crystal	case	method	remark	mean cation Bader charge in cation plane 1 [e]	mean cation Bader charge in cation plane 2 [e]	mean cation Bader charge in cation plane 3 [e]	mean cation Bader charge in cation plane 4 [e]	mean cation Bader charge in cation plane 5 [e]	mean cation Bader charge in cation plane 6 [e]
short-circuited ZrB2(0001)/Pca2_1-ZrO2(001)/ZrB2(0001) heterostructure with each electrode terminated by its Zr plane	film thickness 8 cation planes, AlB2-type ZrB2 electrodes strained to the film, sharp interfaces, single domain, cubic fluorite reference for P, plane index increasing in the direction of P	r2SCAN+rVV10	not checked against measurements; the film became distorted at an interface	2.23	2.68	2.68	2.68	2.68	2.63
polar orthorhombic Hf0.5Zr0.5O2(001) thin film (space group Pca2_1) with silicon-terminated CoSi2(001) top and bottom electrodes shorted together	8 cation planes thick, ordered alloy, fluorite-type CoSi2 strained to fit the film, abrupt single-domain model, polarization counted from cubic fluorite, with 1/2 O added and 1/2 H added for each outermost cation at its top interface, polarized away from the top interface, planes counted from the interface that the polarization points away from	r2SCAN+rVV10	not checked against measurements; the electrode is strained by up to 5.1%; an electrode reconstructed	2.68	2.67	2.67	2.67	2.67	2.67